{"compound": "Nb5Mo7Pt2Al2", "space_group": "Pm", "method": "HSE12s", "electronic DOS in a window of about ±0.4 eV centered on the Fermi energy [states/eV per atom]": 0.748}
{"compound": "Rh2PtIn", "space_group": "P4/mmm", "system": "neutral Pt monovacancy, cell size N_atoms = 32", "method": "HSE06", "electronic DOS in a window of about ±0.4 eV centered on the Fermi energy [states/eV per atom]": 0.557}